Measurements on CdTe (F-43m) find an electron affinity of 4.28 eV (p-type). GGA-PBE predicts that the (110) surface of zinc-blende CdTe in F-43m (9.3 Å film) has an electron affinity of 3.67 eV.